Calculated properties

| formula | system | method | remark | net per-cycle Co growth at 300 °C [atoms/nm²] | net per-cycle Si growth at 300 °C [atoms/nm²] |
|---|---|---|---|---|---|
| thermal ALD of CoSi2 on Si-terminated CoSi2(111) from Co(iPr-amd)2, then SiHCl3, then H2 | doses: 10 Pa for 2 s then 100 Pa for 10 s then 100 Pa for 10 s, with 5 s purges, iPr-amd: N,N'-diisopropylacetamidinate | a mean-field microkinetic model on rev-vdW-DF2 (worse than guessing on published processes) | this model missed its lab check; growth from the precursor alone may be false; the precursor already loosens a ligand as it lands; the model has no sink for the precursor's carbon, so any that stays limits growth; saturation is unsure, as dense layers rebuild the surface; unlimited, CVD-like growth from an endless supply of gas, off the film's composition, with solid C favoured; not yet steady | 1.8 | 1.9 |